First-principles data

PBE+D3 predicts that a two-dimensional crystal of SrPbPCl has a computed bandgap of 1.4 eV.
GFN1-xTB (tight binding) gives rhombohedral ordered AlP0.5As0.5 (R3m, rhombohedral) (-1.5% uniaxial strain along [0001]) a strain-induced change in total energy of 1.690 meV per atom and a tension-positive uniaxial stress of -1.680 GPa.